Task: estimate the LC-ωPBE-D3(BJ)/SMD//B3LYP-D4 result for the aqueous cleavage of the Si-O bond of Si((CH2)3NH2)(OH)2-OSiH3 (a cluster model of a low-k film or a silane's monolayer) by water (alt. to lowest path found, associative mechanism, pure H₂O, 3 additional explicit H₂O) (remark: this method missed its lab check).
Answer: overall free-energy barrier ΔG‡ (25 °C, largest climb from the reactants or any earlier minimum) 69.3 kJ/mol

Task: estimate the LAK on r²SCAN geometries result for an O atom (bonded to 3 In and 1 Zn; 3.32 Å from the defect) at an O vacancy (charge +2; the missing O was bonded to 3 In; nearest metals In at 2.3 Å, In at 2.4 Å, In at 2.7 Å, Ga at 3.0 Å and Zn at 3.1 Å) in In-Ga-Zn oxide (amorphous, 4:2:3 metal atomic ratio) (remark: such values missed their lab check; a learned potential made the glass; includes a lasting rearrangement of the glass).
Answer: ¹⁷O C_Q -4.29 MHz